Within HSE06 on r2SCAN geometries, an O atom (bonded to 1 In and 3 Ga; 2.41 Å from the defect) at interstitial H (charge -1; as H on metal; nearest metals Ga at 1.6 Å, Ga at 1.6 Å, Ga at 2.5 Å, Ga at 3.1 Å and Ga at 3.3 Å) in amorphous indium gallium zinc oxide with an atomic ratio of In:Ga:Zn = 1:4:1 (remark: such values missed their lab check; a learned potential made the glass; usually not the lowest form at this charge; includes a lasting rearrangement of the glass) is found to have a quadrupole coupling C_Q of ¹⁷O of -4.05 MHz. An O atom (bonded to 2 Ga and 1 Zn; 3.56 Å from the defect) at an O vacancy holding one H (charge +1; as H on metal; the missing O was bonded to 1 In and 2 Ga; nearest metals Ga at 1.8 Å, Ga at 2.2 Å, In at 3.3 Å, In at 3.4 Å and Ga at 3.5 Å) in amorphous indium gallium zinc oxide with an atomic ratio of In:Ga:Zn = 1:2:1 was studied in LAK on r2SCAN geometries (remark: such values missed their lab check; a learned potential made the glass), where its quadrupole coupling C_Q of ¹⁷O equals 4.81 MHz. Within HSE06 on r2SCAN geometries, an O atom (bonded to 1 In and 2 Ga; 2.64 Å from the defect) at an O vacancy (charge +2; the missing O was bonded to 3 In and 1 Ga; nearest metals In at 2.0 Å, In at 2.0 Å, Ga at 2.2 Å, In at 2.6 Å and Ga at 3.7 Å) in amorphous In-Ga oxide (In:Ga = 3:1) (remark: such values missed their lab check; a learned potential made the glass) is found to have a quadrupole coupling C_Q of ¹⁷O of 5.19 MHz. An O atom (bonded to 3 Ga; 1.44 Å from the defect) at an O vacancy (charge 0; the missing O was bonded to 4 Ga; nearest metals Ga at 2.0 Å, Ga at 2.1 Å, Ga at 2.3 Å, Ga at 2.3 Å and Ga at 3.1 Å) in amorphous Ga2O3 was studied in HSE06 on r2SCAN geometries (remark: such values missed their lab check; a learned potential made the glass), where its quadrupole coupling C_Q of ¹⁷O equals 5.29 MHz. Within r²SCAN, an O atom (bonded to 3 Ga; to 4 Ga without the defect; 3.62 Å from the defect) at interstitial H (charge +1; as a hydroxyl; nearest metals Ga at 2.5 Å, Ga at 2.6 Å, Ga at 2.6 Å, Ga at 2.7 Å and Ga at 3.3 Å) in non-crystalline Ga-Zn oxide of metal composition Ga:Zn = 5:1 (remark: such values missed their lab check; a learned potential made the glass; includes a lasting rearrangement of the glass) is found to have a quadrupole coupling C_Q of ¹⁷O of 4.13 MHz and a field-gradient asymmetry η of 0.76. An O atom (bonded to 1 In and 3 Zn; 2.55 Å from the defect) at interstitial H (charge -1; as H on metal; nearest metals Zn at 1.6 Å, In at 1.8 Å, Zn at 2.3 Å, Zn at 3.3 Å and In at 3.4 Å) in amorphous In-Zn oxide (In:Zn = 1:2) was studied in HSE06 on r2SCAN geometries (remark: such values missed their lab check; a learned potential made the glass; usually not the lowest form at this charge), where its quadrupole coupling C_Q of ¹⁷O equals -1.62 MHz. Within LAK on r2SCAN geometries, an O atom (bonded to 2 Ga and 2 Zn; 2.47 Å from the defect) (the lower in coupling of 2 such) at an O vacancy with one H 2.5 Å away (charge -1; as H on metal; the missing O was bonded to 2 Ga and 2 Zn; the metals nearest to the vacant site are Zn at 1.6 Å, Ga at 2.1 Å, Ga at 2.2 Å, Zn at 2.4 Å and Ga at 3.6 Å) in non-crystalline Ga-Zn oxide of metal composition Ga:Zn = 2:1 (remark: such values missed their lab check; a learned potential made the glass; metals trap two of the electrons) is found to have a quadrupole coupling C_Q of ¹⁷O of -3.00 MHz. Within LAK on r2SCAN geometries, an O atom (bonded to 1 In, 1 Ga and 2 Zn at 1.87 to 2.38 Å) in amorphous indium gallium zinc oxide with an atomic ratio of In:Ga:Zn = 1:3:2 (pristine structure from quench run 6) (remark: such values missed their lab check; a learned potential made the glass) is found to have a quadrupole coupling C_Q of ¹⁷O of 4.15 MHz. An O atom (bonded to 2 In and 1 Ga at 1.92 to 2.10 Å) in non-crystalline In-Ga oxide of metal composition In:Ga = 1:1 (pristine structure from quench run 6) was studied in r2SCAN with semicore states (remark: such values missed their lab check; a learned potential made the glass), where its quadrupole coupling C_Q of ¹⁷O equals 4.34 MHz. Within HSE06 on r2SCAN geometries, an O atom (bonded to 3 In and 1 Ga; to 2 In and 1 Ga without the defect; 3.14 Å from the defect) at interstitial H (charge -1; as a hydroxyl; nearest metals Ga at 2.5 Å, Ga at 2.5 Å, Ga at 2.5 Å, Ga at 2.6 Å and In at 2.8 Å) in amorphous In-Ga oxide (In:Ga = 1:2) (remark: such values missed their lab check; a learned potential made the glass; metals trap two of the electrons, and in HSE06 such forms are almost never as stable as charge +1; includes a lasting rearrangement of the glass) is found to have a quadrupole coupling C_Q of ¹⁷O of -1.22 MHz. Within LAK on r2SCAN geometries, an O atom (bonded to 1 Ga and 3 Zn at 1.85 to 2.08 Å) in amorphous In-Ga-Zn oxide (In:Ga:Zn = 1:3:6) (defect-free, quenched sample 6) (remark: such values missed their lab check; a learned potential made the glass) is found to have a quadrupole coupling C_Q of ¹⁷O of -3.86 MHz. An O atom (bonded to 1 In, 1 Ga and 1 Zn; 3.30 Å from the defect) at interstitial H (charge -1; as a hydroxyl; nearest metals Zn at 2.5 Å, Zn at 2.6 Å, Zn at 2.6 Å, Ga at 2.7 Å and In at 2.7 Å) in amorphous indium gallium zinc oxide with an atomic ratio of In:Ga:Zn = 2:1:3 was studied in LAK on r2SCAN geometries (remark: such values missed their lab check; a learned potential made the glass; it may ionize in a larger cell; metals trap two of the electrons, and in HSE06 such forms are almost never as stable as charge +1), where its quadrupole coupling C_Q of ¹⁷O equals 4.32 MHz. An O atom (bonded to 3 In; to 4 In without the defect; 3.77 Å from the defect) at an O vacancy (charge +2; the missing O was bonded to 3 In and 1 Zn; nearest metals Zn at 1.8 Å, In at 2.5 Å, In at 2.7 Å, In at 2.7 Å and Zn at 3.0 Å) in non-crystalline In-Zn oxide of metal composition In:Zn = 1:1 was studied in r²SCAN (remark: such values missed their lab check; a learned potential made the glass; includes a lasting rearrangement of the glass), where its quadrupole coupling C_Q of ¹⁷O equals 3.28 MHz and its field-gradient asymmetry η equals 0.28. An O atom (bonded to 4 Zn at 1.93 to 2.03 Å) in amorphous In-Zn oxide (In:Zn = 1:3) (defect-free, quenched sample 6) was studied in LAK on r2SCAN geometries (remark: such values missed their lab check; a learned potential made the glass), where its quadrupole coupling C_Q of ¹⁷O equals -1.96 MHz. Within r²SCAN, an O atom (bonded to 2 In and 1 Ga; 3.83 Å from the defect) at an O vacancy holding one H (charge -1; as H on metal; the missing O was bonded to 1 In and 2 Ga; nearest metals Ga at 1.8 Å, Ga at 2.0 Å, In at 2.4 Å, Ga at 2.8 Å and In at 3.1 Å) in amorphous In-Ga oxide (In:Ga = 2:1) (remark: such values missed their lab check; a learned potential made the glass; it may ionize in a larger cell; metals trap two of the electrons, and in HSE06 such forms are almost never as stable as charge +1) is found to have a quadrupole coupling C_Q of ¹⁷O of 5.99 MHz and a field-gradient asymmetry η of 0.28. Within LAK on r2SCAN geometries, an O atom (bonded to 4 In; 2.94 Å from the defect) at an O vacancy (charge +2; the missing O was bonded to 4 In; nearest metals In at 2.3 Å, In at 2.7 Å, In at 2.7 Å, In at 2.9 Å and In at 3.5 Å) in non-crystalline In-Zn oxide of metal composition In:Zn = 5:1 (remark: such values missed their lab check; a learned potential made the glass; includes a lasting rearrangement of the glass) is found to have a quadrupole coupling C_Q of ¹⁷O of 1.95 MHz. An O atom (bonded to 4 In at 2.15 to 2.25 Å) in amorphous In-Ga-Zn oxide (In:Ga:Zn = 4:1:1) (defect-free, quenched sample 7) was studied in LAK on r2SCAN geometries (remark: such values missed their lab check; a learned potential made the glass), where its quadrupole coupling C_Q of ¹⁷O equals 2.60 MHz. An O atom (bonded to 2 In and 2 Ga; to 1 In and 2 Ga without the defect; 2.42 Å from the defect) at an O vacancy with one H 5.5 Å away (charge +1; as H on metal; the missing O was bonded to 1 In and 2 Ga; the metals nearest to the vacant site are Ga at 1.8 Å, Ga at 2.1 Å, In at 2.3 Å, Ga at 2.8 Å and Ga at 3.3 Å) in amorphous In-Ga-Zn oxide (In:Ga:Zn = 2:3:1) was studied in r²SCAN (remark: such values missed their lab check; a learned potential made the glass), where its quadrupole coupling C_Q of ¹⁷O equals 3.89 MHz and its field-gradient asymmetry η equals 0.26. Within r²SCAN, an O atom (bonded to 2 Ga and 1 Zn; 2.29 Å from the defect) at interstitial H (charge -1; as H on metal; nearest metals Ga at 1.6 Å, Zn at 1.8 Å, Ga at 2.9 Å, Ga at 3.2 Å and In at 3.4 Å) in amorphous indium gallium zinc oxide with an atomic ratio of In:Ga:Zn = 3:2:1 (remark: such values missed their lab check; a learned potential made the glass; usually not the lowest form at this charge) is found to have a quadrupole coupling C_Q of ¹⁷O of 5.10 MHz and a field-gradient asymmetry η of 0.42. An O atom (bonded to 1 In and 3 Zn; 3.56 Å from the defect) at interstitial H (charge -1; as a hydroxyl; nearest metals Zn at 2.3 Å, Zn at 2.4 Å, Zn at 2.5 Å, In at 2.9 Å and Zn at 2.9 Å) in amorphous indium gallium zinc oxide with an atomic ratio of In:Ga:Zn = 5:1:6 was studied in r²SCAN (remark: such values missed their lab check; a learned potential made the glass; it may ionize in a larger cell; metals trap two of the electrons, and in HSE06 such forms are almost never as stable as charge +1; includes a lasting rearrangement of the glass), where its quadrupole coupling C_Q of ¹⁷O equals -1.74 MHz and its field-gradient asymmetry η equals 0.81. Within r²SCAN, an O atom (bonded to 2 In and 1 Ga; to 1 In and 1 Ga without the defect; 3.54 Å from the defect) at an O vacancy holding two H (charge 0; as two H on metals; the missing O was bonded to 1 In and 2 Ga; nearest metals Ga at 2.0 Å, Ga at 2.2 Å, In at 2.7 Å, In at 3.4 Å and In at 3.6 Å) in amorphous indium gallium zinc oxide with an atomic ratio of In:Ga:Zn = 3:1:1 (remark: such values missed their lab check; a learned potential made the glass) is found to have a quadrupole coupling C_Q of ¹⁷O of 5.67 MHz and a field-gradient asymmetry η of 0.42. An O atom (bonded to 1 In and 2 Zn; 3.92 Å from the defect) at interstitial H (charge +1; as a hydroxyl; nearest metals Zn at 2.5 Å, In at 2.5 Å, In at 2.8 Å, In at 2.9 Å and Ga at 2.9 Å) in amorphous indium gallium zinc oxide with an atomic ratio of In:Ga:Zn = 3:1:2 was studied in r²SCAN (remark: such values missed their lab check; a learned potential made the glass), where its quadrupole coupling C_Q of ¹⁷O equals 4.69 MHz and its field-gradient asymmetry η equals 0.43. Within r2SCAN with semicore states, an O atom (bonded to 2 Ga and 1 Zn at 1.84 to 2.01 Å) (the higher in coupling of 2 such) in amorphous Ga-Zn oxide (Ga:Zn = 1:1) (defect-free, quenched sample 8) (remark: such values missed their lab check; a learned potential made the glass) is found to have a quadrupole coupling C_Q of ¹⁷O of 4.77 MHz. An O atom (bonded to 4 Zn; 3.55 Å from the defect) at interstitial H (charge -1; as a hydroxyl; nearest metals Zn at 2.5 Å, Ga at 2.5 Å, Zn at 2.6 Å, Ga at 2.7 Å and Zn at 2.8 Å) in amorphous indium gallium zinc oxide with an atomic ratio of In:Ga:Zn = 1:1:2 was studied in LAK on r2SCAN geometries (remark: such values missed their lab check; a learned potential made the glass; metals trap two of the electrons, and in HSE06 such forms are almost never as stable as charge +1; includes a lasting rearrangement of the glass), where its quadrupole coupling C_Q of ¹⁷O equals 2.21 MHz. An O atom (bonded to 3 Ga; 3.54 Å from the defect) at interstitial H (charge +1; as a hydroxyl; nearest metals Zn at 2.5 Å, Ga at 2.5 Å, Zn at 2.6 Å, Zn at 2.9 Å and Zn at 3.1 Å) in non-crystalline Ga-Zn oxide of metal composition Ga:Zn = 1:2 was studied in HSE06 on r2SCAN geometries (remark: such values missed their lab check; a learned potential made the glass), where its quadrupole coupling C_Q of ¹⁷O equals 5.94 MHz. An O atom (bonded to 4 In at 2.12 to 2.49 Å) in amorphous In-Ga-Zn oxide (In:Ga:Zn = 10:1:1) (defect-free, quenched sample 6) was studied in LAK on r2SCAN geometries (remark: such values missed their lab check; a learned potential made the glass), where its quadrupole coupling C_Q of ¹⁷O equals -3.14 MHz. An O atom (bonded to 2 Ga and 1 Zn at 1.82 to 2.00 Å) in non-crystalline Ga-Zn oxide of metal composition Ga:Zn = 1:5 (pristine structure from quench run 7) was studied in r2SCAN with semicore states (remark: such values missed their lab check; a learned potential made the glass), where its quadrupole coupling C_Q of ¹⁷O equals 4.75 MHz. An O atom (bonded to 1 In and 2 Ga; 3.99 Å from the defect) at interstitial H (charge -1; as H on metal; nearest metals Ga at 1.6 Å, Ga at 1.9 Å, Ga at 2.6 Å, Ga at 2.9 Å and Ga at 3.0 Å) in non-crystalline In-Ga oxide of metal composition In:Ga = 1:5 was studied in HSE06 on r2SCAN geometries (remark: such values missed their lab check; a learned potential made the glass; usually not the lowest form at this charge), where its quadrupole coupling C_Q of ¹⁷O equals 4.50 MHz.